Computed values

Ca2Ni6P3 [P-62m], (0001) face by r²SCAN → molecular CH4 adsorption energy (DFT, r2SCAN) -0.16 eV
Cd5TeS4 [I-4m2], (100) face by r²SCAN → molecular CH4 adsorption energy (DFT, r2SCAN) -0.14 eV
Zr5Sn3Si [P6_3/mcm], (0001) face by r²SCAN → molecular CH4 adsorption energy (DFT, r2SCAN) -0.32 eV
monoclinic Cu2GeS3, (010) face by r²SCAN → molecular CH4 adsorption energy (DFT, r2SCAN) -0.08 eV
NbO [Pm-3m], (100) face by r²SCAN → molecular CH4 adsorption energy (DFT, r2SCAN) -0.06 eV
GaCr4S8 [F-43m], (110) face by r²SCAN → molecular CH4 adsorption energy (DFT, r2SCAN) -0.11 eV
Rb2GeSe3 [C2/m], (11-1) face by r²SCAN → molecular CH4 adsorption energy (DFT, r2SCAN) -0.11 eV
Tb3Au2In3 [P-62m], (10-10) face by r²SCAN → molecular CH4 adsorption energy (DFT, r2SCAN) -0.10 eV
YCo3Ni2 [P6/mmm], (10-10) face by r²SCAN → molecular CH4 adsorption energy (DFT, r2SCAN) -0.14 eV
ScO [Fm-3m], (100) face by r²SCAN → molecular CH4 adsorption energy (DFT, r2SCAN) -0.09 eV
Na5GaGe2 [P21/m], (001) surface by r²SCAN → molecular CH4 adsorption energy (DFT, r2SCAN) -0.10 eV
Ag2CrO2 [P-3m1], (0001) face by r²SCAN → molecular CH4 adsorption energy (DFT, r2SCAN) -0.06 eV
Hf6Pt7Al16 [Fm-3m], (111) face by r²SCAN → molecular CH4 adsorption energy (DFT, r2SCAN) -0.22 eV
SmNi4Sn2 [I4/mcm], (100) face by r²SCAN → molecular CH4 adsorption energy (DFT, r2SCAN) -0.22 eV
B2 RuAl [Pm-3m], (110) surface by r²SCAN → molecular CH4 adsorption energy (DFT, r2SCAN) -0.12 eV
Ca6Al7O16 [I-43d], (100) face by r²SCAN → molecular CH4 adsorption energy (DFT, r2SCAN) -0.23 eV
Sc12Ni5Al [Immm], (110) face by r²SCAN → molecular CH4 adsorption energy (DFT, r2SCAN) -0.24 eV
AlWO4 [C2/m], (20-1) face by r²SCAN → molecular CH4 adsorption energy (DFT, r2SCAN) -0.18 eV
In2GeS [I-42d], (110) face by r²SCAN → molecular CH4 adsorption energy (DFT, r2SCAN) -0.11 eV
In8As7P [F-43m], (110) surface by r²SCAN → molecular CH4 adsorption energy (DFT, r2SCAN) -0.10 eV
Hf2ZnAl3 [R-3m], (10-11) face by r²SCAN → molecular CH4 adsorption energy (DFT, r2SCAN) -0.31 eV
beta′-Mg9Si5, (11-23) face by r²SCAN → molecular CH4 adsorption energy (DFT, r2SCAN) -0.07 eV
Lu4MnS7 [C2/m], (001) face by r²SCAN → molecular CH4 adsorption energy (DFT, r2SCAN) -0.24 eV
Ti3Ga4 [P2/m], (11-3) surface by r²SCAN → molecular CH4 adsorption energy (DFT, r2SCAN) -0.10 eV